| Compound | Method | Remark | Computed Tauc band gap [eV] | Refractive index n at λ = 633 nm |
|---|---|---|---|---|
| amorphous Sn54Ge26W20 oxide | r2SCAN with HSE06's shift | a learned potential made the glass | 3.50 | 1.942 |
| a-Si-Al-O-N (cation ratio Si:Al = 76:24, N/(N+O) = 0.05) | r2SCAN with HSE06's shift | a learned potential made the glass | 6.55 | 1.524 |